First-principles data

Ga5AlAs6 (space group R3), neutral Ga-on-Al antisite, 48-atom cell; DFT (PBE); mean radial shift ⟨Δr⟩ of the defect's first neighbours (negative if inward) 0.007 Å; maximum host-atom displacement 0.009 Å
Fe2Ni (space group Immm), neutral Fe-on-Ni antisite, 27-atom cell; DFT (PBEsol); mean radial shift ⟨Δr⟩ of the defect's first neighbours (negative if inward) 0.014 Å; maximum host-atom displacement 0.021 Å
cubic BeFeNiSi (space group F4̄3m), neutral Be-on-Ni antisite, supercell size: 32 atoms; DFT (PBEsol); mean radial shift ⟨Δr⟩ of the defect's first neighbours (negative if inward) -0.029 Å; maximum host-atom displacement 0.037 Å
monoclinic MoTe₈W₃ (space group Pm), neutral Te vacancy defect (site 4 of 8), supercell size: 24 atoms; PBE+D3(BJ); mean radial shift ⟨Δr⟩ of the defect's first neighbours (negative if inward) -0.061 Å; maximum host-atom displacement 0.256 Å